Calculated properties

monoclinic O11 Ti4 Y2 [C2/c, No. 15] | r²SCAN | √⟨u²⟩ per Cartesian component for Y at 298 K 0.074 angstrom | √⟨u²⟩ per Cartesian component for Ti at 298 K 0.068 angstrom | √⟨u²⟩ per Cartesian component for O at 298 K 0.081 angstrom
tetragonal Be1 Cd1 Ge2 P4 [I-4, No. 82], conduction electrons | r2SCAN + SOC | S (300 K, doping 1e+18 cm⁻³) -409 μV K⁻¹ | S (300 K, doping 1e+19 cm⁻³) -224 μV K⁻¹ | S (300 K, doping 1e+20 cm⁻³) -102 μV K⁻¹ | S (300 K, doping 1e+21 cm⁻³) -54 μV K⁻¹
tetragonal Co1 Ga5 Lu1 [P4/mmm, No. 123] | r²SCAN | pressure shift rate of the highest-frequency vibrational mode 5.0 cm-1/GPa | mode gamma of the highest-energy phonon 1.91 | min. Grüneisen γ (modes ≥ 50 cm-1) 1.1 | bulk modulus (K) 101 GPa
tetragonal Hf3 O8 Si1 [I-42m, No. 121] | r²SCAN | closest Si–O contact distance 1.66 angstrom | closest Hf–O contact distance 2.02 angstrom
tetragonal Ba4 Ga2 S5 Te2 [P4/mbm, No. 127], at T = 600 K | r2SCAN+rVV10 | phonon frequency at 50% of cumulative κ_lat (grain size 100 nm) 39 cm^-1 | phonon frequency at 90% of cumulative κ_lat (grain size 100 nm) 88 cm^-1
cubic Ag1 Al5 S8 [F-43m, No. 216] | r²SCAN | ε_s 10.9
triclinic In2 Se5 Sn1 [P1, No. 1] | r2SCAN and r2SCAN+rVV10 (remark: signs depend on the cell's orientation) | electronic part of the linear electro-optic coefficient r22 3.34 pm/V | electronic part of the linear electro-optic coefficient r13 3.13 pm/V | electronic part of the linear electro-optic coefficient r51 3.07 pm/V | electronic part of the linear electro-optic coefficient r32 -2.63 pm/V | electronic part of the linear electro-optic coefficient r31 -3.27 pm/V | electronic part of the linear electro-optic coefficient r43 -3.09 pm/V
cubic Ag3 O12 Ti4 Y1 [Im-3, No. 204] | r²SCAN | mean on-site force constant Φ_ii of Ag 152 N/m | mean on-site force constant Φ_ii of Y 90 N/m | mean on-site force constant Φ_ii of Ti 211 N/m | mean on-site force constant Φ_ii of O 164 N/m
monoclinic Au1 O1 [C2/c, No. 15], at T = 600 K | r²SCAN | median mean free path of heat-carrying phonons 18 nm | median group speed of heat-conducting phonon modes 1.8 km/s | median relaxation time of heat-carrying phonons 10 ps
α-AgF₂ | HSE06 | high-frequency dielectric constant 3.77 | refractive index n 1.94 | refractive index anisotropy (Δn) 0.518 | reflectivity below the band gap 0.103 | α_e 4.80 Å³ per formula unit
tetragonal Bi1 Ga1 Ni2 Ti2 [I-42d, No. 122] | r²SCAN | vibrational Helmholtz energy A_vib at 50 K 35 meV/atom | vibrational Helmholtz energy A_vib at 100 K 33 meV/atom | vibrational Helmholtz energy A_vib at 200 K 17 meV/atom | vibrational Helmholtz energy A_vib at 298 K -9 meV/atom | vibrational Helmholtz energy A_vib at 600 K -130 meV/atom | vibrational Helmholtz energy A_vib at 1000 K -351 meV/atom
rhombohedral ordered InSe₀.₅S₀.₅ [R3m, No. 160] | r2SCAN + SOC (remark: The undoped crystal's own electrons and holes change the coefficient by 10 μV/K or more up to 10¹⁸ per cm³ at 300 K, up to 10¹⁹ at 600 K and up to 10²⁰ at 900 K, and the second set's often at heavier doping and lower temperature too. Those values, of which some even have their sign reversed, hang on the gap, and on giving electrons and holes the same relaxation time. r2SCAN usually makes a gap too narrow. HSE06 gives these bands a gap of 0.49 eV) | intrinsic carrier concentration at room temperature 1.1e+17 cm⁻³ | intrinsic carrier concentration at 600 K 4.6e+18 cm⁻³ | intrinsic carrier concentration at 900 K 2.2e+19 cm⁻³
B-V₂O₅ [C2/c, No. 15] | r²SCAN | max. polar LO freq. 1008 cm^-1
BeSiP2 [I-42d] | HSE06 + SOC | intrinsic a-axis thermopower at 900 K -104 μV K⁻¹ | intrinsic S_cc(900 K) -122 μV K⁻¹
tetragonal ordered BeTe₀.₆Se₀.₄ [I-4m2, No. 119], conduction electrons | r2SCAN + SOC | S (600 K, doping 1e+18 cm⁻³) -544 μV K⁻¹ | S (600 K, doping 1e+19 cm⁻³) -348 μV K⁻¹ | S (600 K, doping 1e+20 cm⁻³) -172 μV K⁻¹ | S (600 K, doping 1e+21 cm⁻³) -59 μV K⁻¹
P2Te2O9 [Cc], at 600 K | r²SCAN | force from third-order IFCs as % of that from second-order IFCs at classical thermal displacements 18 | percentage of the inverse lifetime of heat-carrying phonons due to four-phonon collisions 34 | coherences' conductivity κ_C as a percentage of total lattice thermal conductivity 41